The band of the Si-H stretch of SiH bonded to C and two Si (one mode per cell) at the reacting site after the step SiH4(g) → SiH3* + H* (at the two atoms of one dimer (bare Si and bare C)) on clean 2×1-reconstructed Si(001) surface (2.4 nm² surface cell) was studied in PBEsol (remark: not checked against measurements; the product may have lower forms), where its infrared intensity (per cell, field normal to the surface) equals 10 km/mol. Within PBEsol, the band of the O-H stretch of weakly hydrogen-bonded OH bonded to Si (one mode per cell) at the reacting site before the step O-H* + Si(nPr)Cl3 → O-Si(nPr)Cl2* + HCl on α-cristobalite SiO2(101) with 4.9 single silanols per nm² (1.6 nm² cell) (remark: not checked against measurements; rough, from few k-points) is found to have an infrared intensity (per cell, summed over both in-plane directions) of 540 km/mol.